First-principles data

crystal, symmetry, method, hole mass (along b) [m_e], hole mass (along c) [m_e], hole mass (along a) [m_e]
LuAgSe2, P212121, r2SCAN, 0.45, 0.63, 0.97